HISS run on diamond cubic Si (space group Fd-3m), Zn on Si's site next to interstitial H, net spin 1 μB at charge 0 and 0 μB at charge -1 (remark: such barriers missed their lab check, and real ones can be far lower) finished: Marcus barrier for conduction-band electron capture by the 0 charge state = 0.93 eV, non-radiative hole-capture barrier by Marcus theory, starting from charge state -1 = 0.06 eV
HISS run on HfO2 (space group Pca21), Lu on Hf's site, net spin 1 μB at charge 0 and 0 μB at charge -1 (remark: the same atoms are lower as another defect; the carrier changes its orbital on the way; such barriers missed their lab check, and real ones can be far lower) finished: non-radiative hole-capture barrier by Marcus theory, starting from charge state -1 = 0.02 eV
HSE06 run on HfZrO4 (space group Pc), vacancy of Zr, net spin 0 μB at charge -2 and 1 μB at charge -3, in a metastable form at charge -2 (remark: a lower electronic state was found; one charge is never the lowest (negative U); the host also self-traps holes; from an extrapolated curve; such barriers missed their lab check, and real ones can be far lower) finished: non-radiative hole-capture barrier by Marcus theory, starting from charge state -3 = 0.20 eV
HISS run on alpha-quartz SiO₂, Au at the Si position (Au_Si), net spin 1 μB at charge 0 and 0 μB at charge -1 (remark: such barriers missed their lab check, and real ones can be far lower) finished: non-radiative hole-capture barrier by Marcus theory, starting from charge state -1 = 0.57 eV
HISS run on β-Si₃N₄ (space group P6₃/m, #176), C interstitial defect (Cᵢ), net spin 1 μB at charge +3 and 0 μB at charge +2, in a metastable form at charge +2 (remark: such barriers missed their lab check, and real ones can be far lower) finished: Marcus barrier for conduction-band electron capture by the +3 charge state = 2.10 eV, hole capture barrier Eb (classical, CCD, initial charge state q = +2) = 0.06 eV, non-radiative hole-capture barrier by Marcus theory, starting from charge state +2 = 0.05 eV
DD-r²SCAN run on zinc blende Si₀.₅Ge₀.₅, W interstitial defect (Wᵢ), an ordered alloy, net spin 1 μB at charge +1 and 0 μB at charge 0 (remark: other motions may carry the capture; such barriers missed their lab check, and real ones can be far lower) finished: Marcus barrier for conduction-band electron capture by the +1 charge state = 1.55 eV
DD-r²SCAN run on wurtzite GaN, F interstitial defect (Fᵢ), net spin 1 μB at charge 0 and 0 μB at charge -1 (remark: one charge is never the lowest (negative U); from an extrapolated curve; such barriers missed their lab check, and real ones can be far lower) finished: Marcus barrier for conduction-band electron capture by the 0 charge state = 0.15 eV, hole capture barrier Eb (classical, CCD, initial charge state q = -1) = 0.08 eV, non-radiative hole-capture barrier by Marcus theory, starting from charge state -1 = 0.08 eV
r²SCAN run on monoclinic ZrO2 (space group P21/c), Mo on Zr's site, net spin 1 μB at charge +1 and 2 μB at charge 0 (remark: such barriers missed their lab check, and real ones can be far lower) finished: Marcus barrier for conduction-band electron capture by the +1 charge state = 0.36 eV